BLYP predicts that a (100)-oriented matlockite-type BaFI surface (9.2 Å film) (remark: doubtful: it includes the strain energy of another functional's geometry) has a surface energy of 0.18 J/m².

PET-OMat-S (machine-learned potential) gives Sc4IrCo2 (R-3m, #166) an elastic constant C44 of 51.10 GPa, a Poisson's ratio (Hill average) of 0.335, a longitudinal speed of sound in a polycrystal of 4.759 km/s, a transverse speed of sound in a polycrystal of 2.372 km/s and an elastic Debye temperature of 304.1 K.

DD-PBE0 gives the Sb_Se defect (site 2 of 5) in ordered CdS0.375Se0.625 (P3m1, #156) (1 in 15) a calculated gap between filled and empty levels of 0.000 eV.

GGA-PBEsol gives Ba3NiS4 (R-3c, #167) a volume of 27.3 Å³ per atom.

HSE predicts that Rb substituting for Ba (site 2 of 2) in Ba2MnO3 (C2/c) (1 in 8) (remark: not the ground state) has a calculated gap between filled and empty levels of 1.784 eV, a net spin moment of the cell of 19 μB and a largest spin moment on one atom of 4.121 μB.

HSE gives the neutral Ba_i defect in BaMg4Ge3 (P4/mmm, #123) (32-atom cell) a density of states within about 0.4 eV of the Fermi level of 0.143 states/eV per atom.

PET-MAD-S 1.6 (machine-learned potential) predicts that the neutral v_In defect (site 2 of 2) in MgIn2Po4 (I-4, #82) (35-atom cell, from the pure elements) has a formation energy of 2.18 eV.

DFT-LDA gives ZrBrCl (P21/m, #11) (remark: doubtful: the gap is so narrow that the bands may be inverted) an electron effective mass of 0.61 electron masses.

r²SCAN predicts that Zn4SnPbTe8 (Amm2, #38) has a density of states within about 0.4 eV of the Fermi level of 0.184 states/eV per atom and an energy of mixing from Zn2PbTe4 and Zn2SnTe4 in the I-42m structure of 0.997 meV/atom.

r²SCAN predicts that a (10-10)-oriented AuCrTe2 surface (R-3m, #166) (6.8 Å film) has a magnetic moment of 0.81 μB per atom.

GGA-PBEsol gives Fe3Pt13 (Amm2) a density of states within about 0.4 eV of the Fermi level of 1.075 states/eV per atom, a spin polarisation near the Fermi level of -14.76 % and a largest spin moment on one atom of 3.203 μB.

HSE gives a (010)-oriented KAlTi2O6 surface (C2/c, #15) (11.4 Å film) a calculated smallest direct gap of 4.223 eV.